Calculated properties

Nb2IrPt5 (I4/mmm); HSE12s (remark: without LO-TO splitting); highest Γ-point phonon frequency: 179 cm^-1